First-principles data

[PBEsol ΔSCF on r²SCAN+rVV10 geometries] bare (0001) face of beta-Si3N4, surface Si atom (bonded to 3 N, and to F of the adsorbate; 0.2 Å below the adsorbate-free surface's top heavy atom; Si-N 1.68 to 1.77 Å, Si-adsorbate F 1.57 Å; one of 3 alike) beside reacted octafluorocyclobutane (split into C4F5 (on N and Si) and 3 × F (on Si)), areal coverage of 0.67 per square nanometer (remark: its lab check passed, but had no case like this; the surface is metastable, as it has a lower form; other products may be lower): core-level Si 2p3/2 binding energy (from the vacuum level of the adsorbate-free surface, calibrated to one measured line) = 106.56 eV, core-level Si 2p3/2 binding-energy shift (relative to the substrate's own line) = -0.16 eV
[r²SCAN ΔSCF on r²SCAN+rVV10 geometries] Si(100)-(2×1), with one H on each dimer atom, surface Si atom (bonded to 3 Si, and to Cu of the adsorbate; 0.1 Å below the adsorbate-free surface's top heavy atom) beside the adsorbed product of the step Si-H* + Cu(hfac)2 → Si-Cu(hfac)* + Hhfac, coverage 0.85 per nm² (remark: its lab check passed, but had no case like this; the product may have lower forms): core-level Si 2p3/2 binding energy (from the vacuum level of the adsorbate-free surface, calibrated to one measured line) = 103.87 eV, core-level Si 2p3/2 binding-energy shift (relative to the substrate's own line) = 0.02 eV, initial-state part of the Si 2p3/2 shift (relative to the substrate's own line) = 0.11 eV, final-state (screening) part of the Si 2p3/2 shift (relative to the substrate's own line) = -0.09 eV